Q: What does MACE-MPA-0 (machine-learned potential) give for CoAuGa2Al2 (R-3m)?
A: The shear modulus (Hill average) is 33.33 GPa, the Young's modulus (Hill average) is 89.18 GPa, the elastic constant C11 is 141.8 GPa, the elastic constant C12 is 66.71 GPa, the elastic constant C13 is 71.10 GPa and the elastic constant C33 is 123.5 GPa.

Q: What does SevenNet-0 (machine-learned potential) give for BAl3As3Sb (Ima2)?
A: The shear modulus (Hill average) is 28.36 GPa, the Young's modulus (Hill average) is 74.93 GPa, the Poisson's ratio (Hill average) is 0.321, the Vickers hardness (empirical estimate) is 4.282 GPa, the longitudinal speed of sound in a polycrystal is 5.112 km/s and the transverse speed of sound in a polycrystal is 2.624 km/s.

Task: estimate the MACE-MPA-0 (machine-learned potential) result for GeO (Fm-3m).
Answer: shear modulus (Hill average) 37.46 GPa, Young's modulus (Hill average) 105.1 GPa, elastic constant C11 275.5 GPa, elastic constant C12 134.2 GPa, elastic constant C44 23.78 GPa and Poisson's ratio (Hill average) 0.403

Task: estimate the PET-OMat-S (machine-learned potential) result for VCoSi (F-43m).
Answer: shear modulus (Hill average) 95.72 GPa, Young's modulus (Hill average) 245.9 GPa, elastic constant C11 315.0 GPa, elastic constant C12 128.0 GPa and elastic constant C44 97.23 GPa